Simulation summary

B<sub>2</sub>S<sub>2</sub>O<sub>9</sub> in C2, +1.5% equibiaxial strain in (001)
functional: r2SCANh
calculated band gap: 8.82 eV

CdTiN<sub>2</sub> in I-42d
functional: MACE-MPA-0 (machine-learned potential)
formation energy: -0.70 eV per atom

CrCo<sub>3</sub>S<sub>4</sub> in P-43m, +1% equibiaxial strain in (001)
functional: PBEsol
energy relative to the unstrained cell: 1.467 meV/atom
mean in-plane stress, positive in tension: 1.556 GPa

In3Al3Se2Te4 in Cm, +0.5% biaxial strain in the (001) plane
functional: r2SCAN+D3(BJ)
volume: 32.3 Å³ per atom

Mg2TiO4 in Imma, at 4 GPa
functional: HSE06
calculated band gap: 5.20 eV

Ni<sub>2</sub>Cu<sub>7</sub> in Immm
functional: r2SCAN
lattice constant a: 2.504 Å
lattice constant b: 3.552 Å
lattice constant c: 22.60 Å
density: 9.288 g/cm³
mean distance to the nearest neighbour: 2.475 Å

RbSeO<sub>2</sub>F in P2<sub>1</sub>/m
functional: r2SCAN
mean distance from the Rb site to its 7 nearest neighbours: 2.970 Å

Ag<sub>2</sub>ScAlO<sub>4</sub> in R-3m
functional: MS-B86bl
electron effective mass: 0.52 electron masses